First-principles data

HSE06 on r²SCAN geometries predicts that an O atom (bonded to 1 Ga and 2 Zn; 2.98 Å from the defect) at interstitial H (charge -1; as a hydroxyl; nearest metals Zn at 2.3 Å, Zn at 2.5 Å, Ga at 2.6 Å, Zn at 2.6 Å and Ga at 2.7 Å) in non-crystalline InGaZnO4 (remark: such values missed their lab check; a learned potential made the glass; metals trap two of the electrons, and in HSE06 such forms are almost never as stable as charge +1) has a quadrupole coupling C_Q of ¹⁷O of 3.15 MHz.